Computed values

r²SCAN+U run on Mg10Mn3O16 [C2/m] finished: density ρ = 3.79 g/cm³, energy relative to competing phases = 17 meV per atom
r²SCAN+rVV10 run on CaInP12ON21 [P2_1/m] finished: density ρ = 3.59 g/cm³, energy relative to competing phases = -23 meV per atom, cohesive energy = 4.92 eV/atom
r²SCAN+rVV10 run on Ba6Pb7HgSe14 [R-3] finished: density ρ = 6.71 g/cm³, energy relative to competing phases = 54 meV per atom, cohesive energy = 3.96 eV/atom
r2SCAN run on Ti5O7 [C2/m] finished: density ρ = 4.79 g/cm³, energy relative to competing phases = 27 meV per atom, cohesive energy = 6.69 eV/atom, density of states at the Fermi level = 0.43 per eV per atom
r2SCAN run on Ba2(O2)2·H2O [Fmm2] finished: density ρ = 4.49 g/cm³, energy relative to competing phases = 99 meV per atom, cohesive energy = 4.23 eV/atom
r2SCAN run on MgGa26N27 [F-43m] finished: density ρ = 5.96 g/cm³, energy relative to competing phases = 35 meV per atom, cohesive energy = 4.42 eV/atom, density of states at the Fermi level = 0.19 per eV per atom
r2SCAN run on Y3SiO5N [Cmc2_1] finished: density ρ = 4.97 g/cm³, energy relative to competing phases = 28 meV per atom, cohesive energy = 6.95 eV/atom
r2SCAN run on LaY(BO3)2 [P1] finished: density ρ = 4.85 g/cm³, cohesive energy = 7.05 eV/atom
r2SCAN run on Tm2O2Te [C2/c] finished: density ρ = 8.93 g/cm³
r2SCAN run on Mg3BiN [Pm-3m] finished: density ρ = 5.82 g/cm³, energy relative to competing phases = -10 meV per atom, cohesive energy = 3.08 eV/atom
r2SCAN run on Sc7Ga(AsO4)8 [P-4m2] finished: density ρ = 4.54 g/cm³, energy relative to competing phases = 30 meV per atom, cohesive energy = 5.36 eV/atom
r²SCAN+U run on Ag2MnTeO6 [P-31c] finished: density ρ = 6.45 g/cm³, energy relative to competing phases = -37 meV per atom
r2SCAN run on aluminium antimonate [I4_1md] finished: density ρ = 5.76 g/cm³, energy relative to competing phases = -110 meV per atom, cohesive energy = 5.23 eV/atom
optB86b-vdW run on hafnium(IV) telluride [P-3m1] finished: density ρ = 8.06 g/cm³, energy relative to competing phases = -91 meV per atom, density of states at the Fermi level = 0.29 per eV per atom
PBEsol run on CsNi16Al10Te2 [P4/mmm] finished: density ρ = 6.62 g/cm³, energy relative to competing phases = 42 meV per atom, density of states at the Fermi level = 0.55 per eV per atom
r2SCAN run on CsSbSe2 [P2_1/c] finished: density ρ = 4.64 g/cm³, energy relative to competing phases = -18 meV per atom, cohesive energy = 2.92 eV/atom [experimental value: density = 4.92 g/cm³ (direct density measurement)]